* Pb2NbO2(SeO3)2Cl in #4, sulfur on the chlorine site (SCl), in the growth that favours it most: r2SCAN with HSE06 band edges (remark: further charges may be stable) ΔH_f (E_F = E_VBM + E_g/2) 3.87 eV
* Sb2TeSe2 in #160, interstitial hydrogen (H_i), in the growth that favours it most: r2SCAN+rVV10 with HSE06 band edges ΔH_f (E_F = E_VBM + E_g/2) 1.34 eV
* Ba2ZnBi2 in #72, barium interstitial (Ba_i), in the growth that favours it most: r2SCAN+rVV10 with HSE06 band edges ΔH_f (E_F = E_VBM + E_g/2) 2.89 eV
* Ca2Ta2O7 in #12, calcium monovacancy (VCa), in the growth that favours it most: r2SCAN with HSE06 band edges ΔH_f (E_F = E_VBM + E_g/2) 2.31 eV
* Bi3NbO7 in #2, oxygen monovacancy (VO), site 2i at 0.28 0.04 0.43, in the growth that favours it most: r2SCAN with HSE06 band edges (remark: further charges may be stable; By its imaginary polar vibration the perfect crystal would distort at 0 K, and these numbers are for the undistorted form) ΔH_f (E_F = E_VBM + E_g/2) 0.17 eV
* Pd(NO3)2 in P21/c, C on O's site, site 4e at 0.33 0.19 0.96, in equilibrium with the phases into which the crystal would decompose: r2SCAN+rVV10 with HSE06 band edges ΔH_f (E_F = E_VBM + E_g/2) 8.87 eV
* MgHg2S3 in Imm2, Li on Mg's site, in the growth that favours it most: r2SCAN+rVV10 with HSE06 band edges ΔH_f (E_F = E_VBM + E_g/2) 0.30 eV
* Sr3CaHf4O12 in #6, oxygen monovacancy (VO), site 1b at 0.07 0.5 0.51, in the growth that favours it most: r2SCAN with HSE06 band edges (remark: further charges may be stable) ΔH_f (E_F = E_VBM + E_g/2) -0.96 eV
* KZn2(BO3)Cl2 in #155, interstitial hydrogen (H_i), in the growth that favours it most: r2SCAN with HSE06 band edges ΔH_f (E_F = E_VBM + E_g/2) 1.32 eV
* AsSF in #11, sulfur-on-fluorine antisite defect (SF), in the growth that favours it most: r2SCAN+rVV10 with HSE06 band edges ΔH_f (E_F = E_VBM + E_g/2) 0.53 eV
* Ag2BiSbS4 in Imma, Bi vacancy, in the growth that favours it most: r2SCAN with HSE06 band edges (remark: By its imaginary polar vibration the perfect crystal would distort at 0 K, and these numbers are for the undistorted form) ΔH_f (E_F = E_VBM + E_g/2) -1.09 eV
* Cd3TeS2 in #43, nitrogen on the tellurium site (NTe), in the growth that favours it most: r2SCAN+rVV10 with HSE06 band edges (remark: further charges may be stable) ΔH_f (E_F = E_VBM + E_g/2) 2.87 eV